First-principles data

Li4WO5 [I4, no. 79], (110) surface plane by DFT (r2SCAN) => specific surface energy 0.61 J/m^2
Zr2ZnGa5 [I-4m2, no. 119], (112) surface plane by DFT (r2SCAN) => specific surface energy 1.44 J/m^2
MoSiO5 [P4/n, no. 85], (001) surface plane by r2SCAN+U+rVV10 => specific surface energy 0.31 J/m^2
Zr3WOs3 [R-3, no. 148], (14-50) surface plane by DFT (r2SCAN) => specific surface energy 2.49 J/m^2
Ca2ZnO3 [Cmc21, no. 36], (310) surface plane by DFT (r2SCAN) => specific surface energy 0.80 J/m^2
Lu2RuAl [Amm2], (010) surface by DFT (r2SCAN) => specific surface energy 1.22 J/m^2
BiInTeO6 [P312, no. 149], (0001) surface plane, different surface termination by r2SCAN+rVV10 (remark: may be polar) => specific surface energy 1.99 J/m^2
Li4Ta3W4Re3N16 [Amm2], (100) surface by DFT-PBEsol (remark: may be polar) => specific surface energy 2.20 J/m^2
Ni4B3 [C2221, no. 20], (001) surface plane, spin-unpolarized by DFT (r2SCAN) => specific surface energy 2.19 J/m^2
SrPt3O6 [Cmmm], (001) surface by DFT (r2SCAN) (remark: may be polar) => specific surface energy 1.16 J/m^2
Li3Y7Ge2S8 [P-1, no. 2], (001) surface plane by DFT (r2SCAN) => specific surface energy 0.57 J/m^2
La2Hg5Sn3 [Cmmm, no. 65], (010) surface plane by DFT (r2SCAN) => specific surface energy 0.43 J/m^2
LaY7O12 [C2/c], (21-1) surface by DFT (r2SCAN) => specific surface energy 1.00 J/m^2
Ca2PbZrO6 [P-1, no. 2], (101) surface plane by DFT (r2SCAN) => specific surface energy 1.02 J/m^2
Ta3Re4Al [I4/mmm], (110) surface by DFT-PBEsol => specific surface energy 3.67 J/m^2
strontium metatantalate [R32, no. 155], (01-15) surface plane by DFT (r2SCAN) => specific surface energy 1.04 J/m^2
CsPa3O2N4 [P4/mmm, no. 123], (001) surface plane by r2SCAN+rVV10 => specific surface energy 0.42 J/m^2
CrB-type HfAl [Cmcm, no. 63], (061) surface plane by DFT (r2SCAN) => specific surface energy 2.01 J/m^2
In2WO6 [P321, no. 150], (11-21) surface plane by DFT (r2SCAN) => specific surface energy 1.04 J/m^2
LaReO4(CO3) [Iba2, no. 45], (010) surface plane by r2SCAN+rVV10 => specific surface energy 0.24 J/m^2
Sc4Ti4WRu6Ir [Fm-3m, no. 225], (100) surface plane by DFT-PBEsol => specific surface energy 2.49 J/m^2
ordered ScAs0.5P0.5 [P63/mmc, no. 194], (11-28) surface plane by DFT (r2SCAN) => specific surface energy 1.25 J/m^2
Ba16HgPt7O24 [Cmmm, no. 65], (130) surface plane by DFT (r2SCAN) => specific surface energy 0.73 J/m^2
NaTl3Ag2Mg2Hg2S10 [C222, no. 21], (501) surface plane by DFT (r2SCAN) => specific surface energy 0.40 J/m^2